the gas-phase dissociative ionization e⁻ + Ir(Me-amd)2 → Ir(Me-amd)⁺ + Me-amd + 2 e⁻ (Me-amd: N,N'-dimethylacetamidinato) was studied in ωB97M-V//ωB97X-D3(BJ) (remark: not checked against measurements), where its minimum energy thermochemically required for the reaction at 0 K equals 11.01 eV.

the gas-phase ion-pair dissociation e⁻ + ZrHCl → ZrCl⁺ + H⁻ + e⁻ was studied in ωB97M-V//ωB97X-D3(BJ) (remark: not checked against measurements), where its minimum energy thermochemically required for the reaction at 0 K equals 8.89 eV.

the gas-phase dissociative ionization e⁻ + Li(Me-amd) → Li + Me-amd⁺ (rearranged) + 2 e⁻ (Me-amd: N,N'-dimethylacetamidinato) was studied in r²SCAN-D4//ωB97X-D3(BJ) (remark: not checked against measurements), where its minimum energy thermochemically required for the reaction at 0 K equals 11.79 eV.

Within PBE0-D3(BJ)//ωB97X-D3(BJ), the gas-phase dissociative electron attachment e⁻ + MoO2EtCl → Mo(O)EtCl + O⁻ (remark: not checked against measurements; a ground state's spin is unsure) is found to have a minimum energy thermochemically required for the reaction at 0 K of 4.98 eV.

Within PBE0-D3(BJ)//ωB97X-D3(BJ), dissociative ionization of gaseous GaF₂ into GaF + F⁺ + 2 e⁻ by electron impact (remark: not checked against measurements) is found to have a minimum energy thermochemically required for the reaction at 0 K of 20.31 eV.

Within CCSD(T)//ωB97X-D3(BJ), the dipolar dissociation (DD) channel e⁻ + MoF₂(NH₂) → [NH₂]⁻ + [MoF₂]⁺ + e⁻ (gas phase) (remark: not checked against measurements) is found to have a minimum energy thermochemically required for the reaction at 0 K of 11.89 eV.

the gas-phase dissociative electron attachment e⁻ + PH2(OiPr) → PH2⁻ + OiPr was studied in CCSD(T)//ωB97X-D3(BJ) (remark: not checked against measurements), where its minimum energy thermochemically required for the reaction at 0 K equals 2.22 eV.

Within CCSD(T)//ωB97X-D3(BJ), dissociative ionization of gaseous SiCl₂BrI into SiCl₂Br + I⁺ + 2 e⁻ by electron impact (remark: not checked against measurements) is found to have a minimum energy thermochemically required for the reaction at 0 K of 13.27 eV.

Within B2GP-PLYP-D3(BJ)//ωB97X-D3(BJ), the gas-phase ion-pair formation e⁻ + Mo(cod)(CO)3 → Mo(cod)(CO)2⁻ + CO⁺ + e⁻ (cod: 1,5-cyclooctadiene) (remark: not checked against measurements) is found to have a minimum energy thermochemically required for the reaction at 0 K of 14.98 eV.

Within r²SCAN-D4//ωB97X-D3(BJ), Pd(OH)⁻ formation by electron attachment to gas-phase PdO(OH) with loss of a neutral oxygen atom (remark: not checked against measurements) is found to have a minimum energy thermochemically required for the reaction at 0 K of 2.07 eV.

the gas-phase dissociative electron attachment e⁻ + SiMe2(iPr) → SiMe2⁻ + iPr was studied in CCSD(T)//ωB97X-D3(BJ) (remark: not checked against measurements), where its minimum energy thermochemically required for the reaction at 0 K equals 1.92 eV.

the neutral F loss channel in DEA to gaseous GeF₄(NH₃) leaving GeF₃(NH₃)⁻ as a loosely bound complex was studied in r²SCAN-D4//ωB97X-D3(BJ) (remark: not checked against measurements), where its minimum energy thermochemically required for the reaction at 0 K equals 1.99 eV.

the gas-phase dissociative ionization e⁻ + GaHMeCl → GaMeCl + H⁺ + 2 e⁻ was studied in r²SCAN-D4//ωB97X-D3(BJ) (remark: not checked against measurements), where its minimum energy thermochemically required for the reaction at 0 K equals 16.80 eV.

the gas-phase dissociative ionization e⁻ + GeMe2(OH)2 → GeMe(OH)2⁺ + CH3 + 2 e⁻ was studied in r²SCAN-D4//ωB97X-D3(BJ) (remark: not checked against measurements), where its minimum energy thermochemically required for the reaction at 0 K equals 10.15 eV.

dissociative electron attachment to gas-phase CHClBrI yielding Br⁻ and CHClI was studied in PBE0-D3(BJ)//ωB97X-D3(BJ) (remark: not checked against measurements), where its minimum energy thermochemically required for the reaction at 0 K equals -0.83 eV.

GeHF⁻ formation by electron attachment to gas-phase GeHF₂ with loss of a neutral fluorine atom was studied in PBE0-D3(BJ)//ωB97X-D3(BJ) (remark: not checked against measurements), where its minimum energy thermochemically required for the reaction at 0 K equals 2.81 eV.

Within CCSD(T)//ωB97X-D3(BJ), the gas-phase dissociative ionization e⁻ + MoOCl(OMe) → MoO(OMe) + Cl⁺ + 2 e⁻ (remark: not checked against measurements; some of this molecule's thresholds have a large triples correction) is found to have a minimum energy thermochemically required for the reaction at 0 K of 17.17 eV.

Within r²SCAN-D4//ωB97X-D3(BJ), the dipolar dissociation (DD) channel e⁻ + V(NH₂)₃ → [NH₂]⁻ + [V(NH₂)₂]⁺ + e⁻ (gas phase) (remark: not checked against measurements) is found to have a minimum energy thermochemically required for the reaction at 0 K of 9.61 eV.

the NH⁺ + N₂ + 2e⁻ fragmentation channel of gas-phase HN₃ under electron impact (parent molecule: hydrazoic acid) was studied in r²SCAN-D4//ωB97X-D3(BJ) (remark: a ground state's spin is unsure), where its minimum energy thermochemically required for the reaction at 0 K equals 14.70 eV.

Within CCSD(T)//ωB97X-D3(BJ), the gas-phase ion-pair formation e⁻ + ReO2Cl → ReO2⁺ + Cl⁻ + e⁻ (remark: not checked against measurements; some of this molecule's thresholds have a large triples correction; a ground state's spin is unsure) is found to have a minimum energy thermochemically required for the reaction at 0 K of 10.43 eV.

Within r²SCAN-D4//ωB97X-D3(BJ), dissociative electron capture by gaseous RuCl₂(NH₂) to form the RuCl₂⁻ anion and neutral NH₂ (remark: not checked against measurements) is found to have a minimum energy thermochemically required for the reaction at 0 K of -0.19 eV.

Within r²SCAN-D4//ωB97X-D3(BJ), the gas-phase dissociative electron attachment e⁻ + HfCl3(OiPr) → HfCl3⁻ + OiPr (remark: not checked against measurements) is found to have a minimum energy thermochemically required for the reaction at 0 K of 4.20 eV.

Within PBE0-D3(BJ)//ωB97X-D3(BJ), dissociative ionization of gaseous AsH₂Cl into AsH₂ + Cl⁺ + 2 e⁻ by electron impact (remark: not checked against measurements) is found to have a minimum energy thermochemically required for the reaction at 0 K of 16.11 eV.

Within CCSD(T)//ωB97X-D3(BJ), the dipolar dissociation (DD) channel e⁻ + Zr(OH)₃ → [OH]⁻ + [Zr(OH)₂]⁺ + e⁻ (gas phase) (remark: not checked against measurements) is found to have a minimum energy thermochemically required for the reaction at 0 K of 10.16 eV.